Simulation summary

With r²SCAN, we obtain for the (331) surface of Y4PtZn (F-43m) a surface energy of 1.19 J/m2.

With r²SCAN, we obtain for Y3PdAl3Ge2 (P-62m) a magnetic moment of 0.00 μB/atom.

Calculations on PdCuBiS$_{3}$ (P2$_{1}$2$_{1}$2$_{1}$) with r²SCAN yield a density of 6.45 g/cm³, an energy above competing phases of -40 meV/atom and a cohesive energy of 3.63 eV/atom.

Calculations on 3R-zirconium(II) chloride with a model fitted to full electron-phonon transport (PBEsol, on bands fitted to HSE06's, with spin-orbit coupling) yield a best power factor with electrons, as a mean over directions, by a model fitted to full matrix elements of 20 μW/(cm K²).